Calculated properties

At the r²SCAN with HSE06 band edges level, the point defect W_{i} in ceria (CeO2) (No. 225) (remark: further charges may be stable) shows an E(+4/+6) - E_VBM of 1.63 eV, an E_CBM - E(+4/+6) of 1.88 eV, an E(+3/+4) - E_VBM of 2.01 eV, an E_CBM - E(+3/+4) of 1.50 eV, an E(+2/+3) - E_VBM of 2.03 eV and an E_CBM - E(+2/+3) of 1.48 eV.
At the DD-RSH-CAM level, the point defect Te_{Sb} in chalcostibite CuSbS2 (remark: further charges may be stable) shows an E(−1/+1) - E_VBM of 0.96 eV and an E_CBM - E(−1/+1) of 0.83 eV.
According to r²SCAN with HSE06 band edges, Mg on Ag's site in Ag2MgGeO4 (I-4) (site 2a at 0 0 0) (remark: further charges may be stable) has an E(0/+1) - E_VBM of 1.93 eV.
According to DFT-HSE06, vanadium substituting for Ge in Ag2GeTeS2 (No. 44) has an acceptor ionization energy (−1/0) of 0.48 eV and an E_CBM - E(−1/0) of 0.50 eV.
According to DFT-r2SCAN, the point defect Ni_{Sn} in glassy tin-oxygen (33.3 at.% Sn and 66.7 at.% O) (mean over sites) (remark: the same calculation in HSE06 failed its lab check; a learned potential made the glass) has an E(−2/−1) - E_VBM of 1.25 eV.
According to DFT-HSE06, the point defect Ge_{N} in wurtzite-derived MgGeN2 (site 4a at 0.1 0.14 0.41) has an acceptor ionization energy (−1/0) of 2.78 eV and an E_CBM - E(−1/0) of 1.36 eV.
At the DFT-HSE06 level, the H_{i}–N_{O} center in rhombohedral LaAlO3 (No. 167) (remark: the host may rearrange around N_O–H_i(+2)) shows an E(+2/+4) - E_VBM of 0.96 eV, an E_CBM - E(+2/+4) of 4.50 eV, an E(0/+2) - E_VBM of 1.07 eV and an E_CBM - E(0/+2) of 4.39 eV.
At the DFT-HSE06 level, the point defect V_{Sb} in half-Heusler DyPtSb (remark: 4f levels left out) shows an E(0/+1) - E_VBM of 0.20 eV, a donor ionization energy (0/+1) of 0.58 eV, an acceptor ionization energy (−1/0) of 0.44 eV and an E_CBM - E(−1/0) of 0.33 eV.